Computed values

| formula | system | theory | remark | C_Q (e²qQ/h) of ¹⁷O [MHz] |
|---|---|---|---|---|
| a-InGaZnO$_{4}$ at a low density of 5.53 g/cm³ | O atom (bonded to 1 Ga and 2 Zn; 2.88 Å from the defect) at an O vacancy (charge 0; the missing O was bonded to 1 Ga and 2 Zn; nearest metals Zn at 1.7 Å, Ga at 1.9 Å, Zn at 2.5 Å, Zn at 3.3 Å and Ga at 3.8 Å) | LAK on r2SCAN geometries | such values missed their lab check; a learned potential made the glass; it may ionize in a larger cell | 4.23 |